Calculations on hexagonal iridium boride (Ir$_2$B) [P6$_3$/mmc, hexagonal] with r2SCAN yield a mean Bader charge on iridium atoms of -0.20 e and a mean Bader charge on boron atoms of 0.40 e. Calculations on monoclinic rubidium bismuth beryllium sulfide (RbBiBeS$_3$) [P2$_1$/m, monoclinic] with r2SCAN+rVV10 yield an electron effective mass m* of 0.81 m_e.